Sc2HfZr3Al6 (P1) was studied in HSE06, where its density of states N(E) averaged over approximately EF ± 0.4 eV equals 0.568 states/eV per atom.

TaNbWMo (P4/nmm) was studied in PBEsol, where its density of states N(E) averaged over approximately EF ± 0.4 eV equals 0.698 states/eV per atom and its total energy with respect to the F-43m-ordered phase equals -2.857 meV per atom.